{"formula": "a-InGaZnO (In:Ga:Zn = 5:1:6)", "case": "90 O atoms, pristine structure from quench run 7", "xc": "r2SCAN meta-GGA", "remark": "not checked against measurements; a learned potential made the glass", "standard deviation of the initial-state O 1s core-level shift across atoms [eV]": 0.32, "lowest O 1s core-electron binding energy (CEBE) shift from the site average in the initial-state picture [eV]": -0.66, "highest O 1s binding energy shift from the atoms' average in the initial-state approximation [eV]": 0.75}